First-principles data

NaCaPO4 (space group Cmcm, No. 63) was studied in r2SCAN shifted to the HSE06 gap, where its onset of direct absorption at 1 per μm equals 7.47 eV, its calculated onset above band gap equals 0.82 eV, its onset of direct absorption at 10 per μm equals 8.49 eV, its direct absorption at 589 nm equals 0.00 per μm and its efficiency of an ideal solar cell 0.5 μm thick by direct absorption equals 0.0 %.
Cs3LaAc2S6 (space group C2/m, No. 12) was studied in r2SCAN+rVV10 shifted to the HSE06 gap, where its onset of direct absorption at 1 per μm equals 3.60 eV, its calculated onset above band gap equals 0.11 eV, its onset of direct absorption at 10 per μm equals 3.84 eV, its direct absorption at 589 nm equals 0.00 per μm and its efficiency of an ideal solar cell 0.5 μm thick by direct absorption equals 0.9 %.
Within r2SCAN+rVV10 shifted to the HSE06 gap, C10H5FO3 (space group P-1) is found to have an onset of direct absorption at 1 per μm of 2.92 eV, a calculated onset above band gap of 0.06 eV, an onset of direct absorption at 10 per μm of 2.93 eV, a direct absorption at 589 nm of 0.00 per μm and an efficiency of an ideal solar cell 0.5 μm thick by direct absorption of 5.4 %.
ZnSbBO5 (space group C2/c, No. 15) was studied in r2SCAN shifted to the HSE06 gap, where its onset of direct absorption at 1 per μm equals 5.33 eV, its calculated onset above band gap equals 0.93 eV, its onset of direct absorption at 10 per μm equals 6.01 eV, its direct absorption at 589 nm equals 0.00 per μm and its efficiency of an ideal solar cell 0.5 μm thick by direct absorption equals 0.0 %.
Within r2SCAN shifted to the HSE06 gap, Sr2YSbO6 (space group P21/c, No. 14) is found to have an onset of direct absorption at 1 per μm of 6.18 eV, a calculated onset above band gap of 0.40 eV, an onset of direct absorption at 10 per μm of 6.55 eV, a direct absorption at 589 nm of 0.00 per μm and an efficiency of an ideal solar cell 0.5 μm thick by direct absorption of 0.0 %.
Within r2SCAN shifted to the HSE06 gap, CsAlCr2O8 (space group C2/m, No. 12) is found to have an onset of direct absorption at 1 per μm of 3.87 eV, a calculated onset above band gap of 0.15 eV, an onset of direct absorption at 10 per μm of 3.94 eV, a direct absorption at 589 nm of 0.00 per μm and an efficiency of an ideal solar cell 0.5 μm thick by direct absorption of 0.2 %.
C18H12F2O6 (space group P21/c, No. 14) was studied in r2SCAN+rVV10 shifted to the HSE06 gap, where its onset of direct absorption at 1 per μm equals 4.96 eV, its calculated onset above band gap equals 0.01 eV, its onset of direct absorption at 10 per μm equals 5.26 eV, its direct absorption at 589 nm equals 0.00 per μm and its efficiency of an ideal solar cell 0.5 μm thick by direct absorption equals 0.0 %.
K2FeCl2F2 (space group C2/m) was studied in r2SCAN+U shifted to the HSE06 gap, where its onset of direct absorption at 1 per μm equals 4.75 eV, its calculated onset above band gap equals 0.50 eV, its onset of direct absorption at 10 per μm equals 6.58 eV, its direct absorption at 589 nm equals 0.00 per μm and its efficiency of an ideal solar cell 0.5 μm thick by direct absorption equals 0.0 %.
Na2Pb2Ge2O7 (space group P-3, No. 147) was studied in r2SCAN shifted to the HSE06 gap, where its onset of direct absorption at 1 per μm equals 4.15 eV, its calculated onset above band gap equals 0.45 eV, its onset of direct absorption at 10 per μm equals 4.50 eV, its direct absorption at 589 nm equals 0.00 per μm and its efficiency of an ideal solar cell 0.5 μm thick by direct absorption equals 0.0 %.
Within r2SCAN+rVV10 shifted to the HSE06 gap, C12H15ClFN (space group P21, No. 4) is found to have an onset of direct absorption at 1 per μm of 5.28 eV, a calculated onset above band gap of 0.16 eV, an onset of direct absorption at 10 per μm of 5.31 eV, a direct absorption at 589 nm of 0.00 per μm and an efficiency of an ideal solar cell 0.5 μm thick by direct absorption of 0.0 %.
Tl2UBr4F2 (space group C2/m, No. 12) was studied in r2SCAN+U shifted to the HSE06 gap, where its onset of direct absorption at 1 per μm equals 4.10 eV, its calculated onset above band gap equals 0.66 eV, its onset of direct absorption at 10 per μm equals 5.19 eV, its direct absorption at 589 nm equals 0.00 per μm and its efficiency of an ideal solar cell 0.5 μm thick by direct absorption equals 0.1 %.
C12H26Br2CaN6O8 (space group P-1) was studied in r2SCAN+rVV10 shifted to the HSE06 gap, where its onset of direct absorption at 1 per μm equals 5.69 eV, its calculated onset above band gap equals 0.16 eV, its onset of direct absorption at 10 per μm equals 6.05 eV, its direct absorption at 589 nm equals 0.00 per μm and its efficiency of an ideal solar cell 0.5 μm thick by direct absorption equals 0.0 %.